Calculated properties

Compound; Space group; Case; Theory; Remark; Result
LiPdPt6; Fm-3m; -; r²SCAN; -; bulk modulus 230 GPa
Ca23MgTi4O32; Cmmm; -; r2SCANh; -; formation energy -3.27 eV/atom
HfTaC; P3m1; -; r²SCAN; -; volume 14.9 Å³/atom
α-Al2O3; R-3c; (0001) slab; r²SCAN; with the H2O split; "adsorption energy of H2O on a metal or metalloid ion -1.69 eV; adsorption energy of H2O on a metal or metalloid ion less that of NH3 -0.04 eV"
Bi31CoO32Se16; P4mm; -; HSE; -; computed band gap 0.00 eV
Y5W2O12; C2/m; (11-1) surface; r2SCAN+U; -; surface energy 1.30 J/m2
KYTe2; R-3m; -; r2SCAN+rVV10; -; volume 35.0 Å³/atom
BaDyCuTe3; Cmcm; -; r2SCAN+rVV10; -; formation energy -1.47 eV/atom